Calculated properties

| compound | symmetry | theory | result |
|---|---|---|---|
| YIn3Se6 | P2_1/m, #11 | r2SCAN+rVV10 | B_0 62 GPa |
| Pd5S2 | C2/c | r2SCAN | CIE 1976 lightness 72; a* 4; color parameter b* 3; C* 5 |
| Ba3DyInS6 | R-3c, #167 | r2SCAN+rVV10 | n-type DOS effective mass 0.69 mₑ; 300 K effective density of conduction-band states N_C 1.5e+19 per cm³; ΔE to next CB 0.21 eV; m_h* 1.7 mₑ; m_dh* 4.7 mₑ; N_v at 300 K 2.5e+20 per cm³ |
| La5Co2Sb | I4/mcm, #140 | r2SCAN | mean atomic volume 29 Å³/atom |
| Pb | Im-3m | r2SCAN | CIE 1976 lightness 86; a* 6; color parameter b* -3; C* 7 |
| Sc2Pt2Al | C2/c, #15 | r2SCAN | bare intraband plasma frequency ħω_p 3.14 eV; smallest principal Drude plasma energy ħω_p 2.25 eV; lowest plasmon energy 12.27 eV; Q_LSP (−ε′/ε″) at 633 nm 0.10; solar-weighted absorptance of an optically thick sample 44 %; luminous transmittance T_lum for a 10 nm thin film 32 % |
| NiCr2Ti3(PO4)6 | P1, #1 | r2SCAN+U | B_0 128 GPa |
| Pb2CdPtO6 | Cmmm | r2SCAN | Pt 5d orbital occupancy per atom 8.1; centroid of the occupied Pt 5d PDOS (E_F = 0) -2.39 eV; O 2p orbital occupancy per atom 4.9; centroid of the occupied O 2p PDOS (E_F = 0) -3.84 eV |
| Sr2Ca2Bi2O | I4/mmm, #139 | r2SCAN+rVV10 | B_0 47 GPa |
| B20 RhGe | P213 | r2SCAN | B_0 97 GPa |
| Hf2Co2In | Immm, #71 | r2SCAN | density of states at the Fermi energy 0.55 per eV per atom |
| LaNi2Al2 | P4/nmm, #129 | r2SCAN | CIE 1976 lightness 80; a* 2; color parameter b* 5; C* 5 |
| SrPdO3 | C2221 | r2SCAN | minimum palladium–oxygen bond distance d_min 1.97 Å; minimum strontium–oxygen bond distance d_min 2.40 Å |
| Nb14RhGa | Cmmm, #65 | r2SCAN | imaginary dielectric function ε_2 (interband only) at 0.5 eV 157; imaginary dielectric function ε_2 (interband only) at 0.75 eV 87; imaginary dielectric function ε_2 (interband only) at 1 eV 57; imaginary dielectric function ε_2 (interband only) at 1.25 eV 43; imaginary dielectric function ε_2 (interband only) at 1.5 eV 35; imaginary dielectric function ε_2 (interband only) at 2 eV 25 |
| GdDyH2Br4 | P-6m2, #187 | r2SCAN+rVV10 | heat of formation -1.8 eV/atom |
| Ba7PS5 | Cmcm | r2SCAN+rVV10 | net magnetization 0.024 T; spin polarization at the Fermi level 46 % |